DFT results

Cs4RbKSb2 [P-6m2] by PBEsol+D3(BJ) (remark: doubtful: it includes the strain energy of another functional's geometry) → formation enthalpy -0.42 eV per atom